ordered Ta1.5Nb0.5O5 (space group Cm), external pressure of 8 GPa / TM / calculated band gap 2.82 eV
BeIn5O8 (space group F-43m) / DFT-HSE06 / calculated band gap 0.00 eV
Pd8Zn2Bi (space group C2/m) / DFT-r2SCAN / mean distance from the Bi site to its 12 nearest neighbours 2.887 Å
AlAsPTl (space group Cm) / DFT-PBEsol (remark: doubtful: the gap is so narrow that the bands may be inverted) / hole mass (harmonic mean over directions) 0.070 m_e
CuNiPt2Sc4 (space group R-3m) / PET-OMat-S (machine-learned potential) (remark: without LO-TO splitting) / highest zone-center phonon 248 cm-1
AlKTe2 (space group P42/m), under biaxial strain of +3% in the (001) plane / DFT-HSE06 / lattice constant a 8.149 Å / lattice constant c 6.330 Å / density 2.538 g/cm³ / mean distance to the nearest neighbour 2.852 Å / shortest distance from K to its first shell of neighbours 3.539 Å / longest distance from K to its first shell of neighbours 4.371 Å
Ge2MgO7Ti (space group C2) / SevenNet-0 (machine-learned potential) (remark: without LO-TO splitting) / highest zone-center phonon 861 cm-1
C26H12F6N2S4 (space group P-1) / HSE06+D3(BJ) (remark: doubtful: it includes the strain energy of another functional's geometry) / formation energy -0.23 eV/atom